DFT results

Within r2SCAN+rVV10, the reaction As-Se + HCl → As-Cl + H-Se of one molecule with one As-Se bond in As<sub>2</sub>Se<sub>3</sub> glass (for one 2.42 Å As–Se bond chosen for its low-energy transition state, attacked As coordinated by 3 Se, leaving Se by 2 As, As–Se–As angle 105°) (remark: a learned potential made the glass) is found to have a ZPE correction to the energy of the reactant complex (relative to the isolated molecule and pristine glass) of 0.03 eV.